Calculated properties

| compound | space group | functional | calculated band gap [eV] |
|---|---|---|---|
| HfMgN<sub>2</sub> | R-3m | r²SCANh | 2.25 |